Calculated properties

Q: What does r2SCAN+rVV10 give for a surface Zr atom (bonded to 6 O, and to O and C of the adsorbate; 0.9 Å below the adsorbate-free surface's top heavy atom) beside intact adsorbed CO2 on bare monoclinic ZrO2(-111) (coverage 0.75 per nm²)?
A: The shortest bond length Zr-O is 2.08 Å, the longest bond length Zr-O is 2.32 Å, the bond length Zr-O (to the adsorbate) is 2.28 Å and the bond length Zr-C (to the adsorbate) is 2.54 Å.